DFT results

tetragonal GaAlCo2Fe2Ti2 (space group P-4m2)
functional: DFT (r2SCAN)
B_0: 210 GPa

tetragonal Ba2Ca2SbBiSe (space group I4mm)
functional: PET-MAD-S 1.6 (machine-learned potential)
B_0: 35 GPa

orthorhombic YAu4Ga intermetallic (space group Cmmm)
functional: PET-OMat-S (machine-learned potential)
B_0: 106 GPa

Ag2CuSn (space group P4/mmm)
functional: hybrid DFT (HSE06)
B_0: 84 GPa